When the hexagonal Sr2NiCuP2 (11-20) surface in P-6m2 (9.9 Å film) is calculated with HSE, the calculated band gap is 0.00 eV. When rhombohedral Ba2La2CoTe2O12 in R-3 is calculated with GGA-PBEsol, the calculated band gap is 0.26 eV. We ran GGA-PBEsol on a (11-20) thin film of PtAu3 (about 7 Å thick ({110} on the underlying cubic axes), with Li for the outermost Au) and found that its calculated band gap is 0.00 eV. We ran HSE12s on the monoclinic Co2AgCu2Al5 (010) surface in Cm (6.0 Å film) and found that its calculated band gap is 0.00 eV. We ran HISS on orthorhombic Mn2ZrWO8 in Cmmm (remark: not the ground state) and found that its calculated band gap is 3.21 eV. When the rhombohedral Hf6Zn7 (10-11) surface in R-3m (8.8 Å film) is calculated with vdW-DF3-opt2, the calculated band gap is 0.00 eV. When monoclinic Mg2GaAl2 in P2/m is calculated with HSE, the calculated band gap is 0.00 eV. We ran TASK on tetragonal AgCd2BSe4 in I-4 and found that its calculated band gap is 1.60 eV. When a (010) thin film of NbPd2 (about 10 Å thick) is calculated with LDA (VWN), the calculated band gap is 0.00 eV. We ran rVV10 on monoclinic ordered MoBr3.5Cl0.5 in Cm and found that its calculated band gap is 0.00 eV. When the tetragonal Sr2Sc2Bi2S (100) surface in I4/mmm (9.7 Å film) is calculated with HSE, the calculated band gap is 0.00 eV. When the tetragonal Sc2IrAl (110) surface in P4/mmm (9.3 Å film) is calculated with HSE, the calculated band gap is 0.00 eV. We ran HSE on the trigonal Ba2SnTe3 (11-20) surface in P-3m1 (9.5 Å film) and found that its calculated band gap is 2.01 eV. We ran BEEF-vdW on the (11-20) surface of La2PTe in R3m (12.7 Å film) and found that its calculated band gap is 0.00 eV. When the (100) surface of Fe8Co2Si in C2/m (20.6 Å film) is calculated with HSE, the calculated band gap is 0.00 eV. We ran r²SCAN on monoclinic PtPdNi2Si4 in Pm and found that its calculated band gap is 0.00 eV. We ran HSE on a (101) thin film of W2Cr (about 12 Å thick ({310} on the underlying cubic axes), with Si for the outermost W) and found that its calculated band gap is 0.00 eV. When the orthorhombic BaCo2Ga5 (100) surface in Immm (10.1 Å film) is calculated with r2SCAN+rVV10, the calculated band gap is 0.00 eV. When triclinic BeAg2SnTe3S in P1 is calculated with r2SCANh, the calculated band gap is 1.33 eV. We ran GGA-PBEsol on monoclinic YMn3Al2Ga2O12 in C2/m (remark: not the ground state) and found that its calculated band gap is 1.94 eV. When the trigonal VMo3Ga2C2 (11-20) surface in P3m1 (6.0 Å film) is calculated with r²SCAN, the calculated band gap is 0.00 eV. We ran HSE on the orthorhombic Nb8Fe (010) surface in Fmmm (9.7 Å film) and found that its calculated band gap is 0.00 eV. We ran HISS on orthorhombic ordered In0.4Ga0.6As0.4Sb0.6 in Imm2 and found that its calculated band gap is 0.58 eV. We ran HSE12s on the tetragonal Pd4Au3Sn (100) surface in I4/mmm (4.2 Å film) and found that its calculated band gap is 0.00 eV. When hexagonal Ba5Cd6 in P-6m2 is calculated with HSE, the calculated band gap is 0.00 eV. We ran r2SCAN+D3(BJ) on monoclinic HfTaNbTe6 in Cm and found that its calculated band gap is 0.00 eV. We ran HSE on the (010) surface of V2Ni13 in P-1 (11.4 Å film) and found that its calculated band gap is 0.00 eV. When the hexagonal RuRh3 (0001) surface in P63/mmc (8.6 Å film) is calculated with HISS, the calculated band gap is 0.00 eV. We ran HISS on the tetragonal Fe5Co3 (100) surface in I4/mmm (9.9 Å film) and found that its calculated band gap is 0.00 eV. When the (100) surface of Ta2NbSi2 in P4/mbm (6.7 Å film) is calculated with MS-B86bl, the calculated band gap is 0.00 eV. We ran r2SCAN+D3(BJ)-ATM on the tetragonal ScV2Ga4 (101) surface in I4/mmm (8.0 Å film) and found that its calculated band gap is 0.00 eV. When the (10-10) surface of Sc6IrAs2 in P-62m (12.6 Å film) is calculated with HSE, the calculated band gap is 0.00 eV.